First-principles data

Crystal & Case & Method & Remark & Electron barrier (interface that the polarization points away from) [eV] & Electron barrier (interface that the polarization points toward) [eV] & Hole barrier (interface that the polarization points away from) [eV] & Hole barrier (interface that the polarization points toward) [eV] \\
\hline
a shorted capacitor of polar (Pca21) Hf0.5Zr0.5O2 (001) between Ta-ended TaN(111) electrodes & 8 cation planes thick, ordered alloy, rock-salt TaN strained to fit the film, abrupt single-domain model, polarization counted from cubic fluorite, with 1 O added for each outermost cation at its top interface, polarized away from the top interface & PBEsol with a finer k-mesh on r²SCAN+rVV10 geometries & the same calculation in HSE06 missed its lab check & 0.71 & 1.55 & 3.35 & 2.51 \\